{"compound": "cubic LiCuTi4S8 (lithium copper titanium sulfide)", "space_group": "F-43m", "method": "DFT (PBEsol)", "average volume per atom [Å³ per atom]": 17.6}